Calculations on La2WN3 (space group Immm) with DFT-r2SCAN yield a nearest-neighbour W–N distance of 2.01 Å and a nearest-neighbour La–N distance of 2.59 Å. Calculations on SrCa₂(PO₄)₂ (space group R3̄m) with DFT-r2SCAN yield a nearest-neighbour P–O distance of 1.54 Å, a nearest-neighbour Ca–O distance of 2.32 Å and a nearest-neighbour Sr–O distance of 2.52 Å. With DFT-r2SCAN, we obtain for MgHf₂C (space group P6₃/mmc) a nearest-neighbour Hf–C distance of 2.26 Å and a distance between nearest magnesium atoms of 3.28 Å. With r2SCAN+U, we obtain for TiW₃(PO₄)₆ (space group P1) a nearest-neighbour P–O distance of 1.50 Å, a nearest-neighbour W–O distance of 1.88 Å and a nearest-neighbour Ti–O distance of 1.91 Å.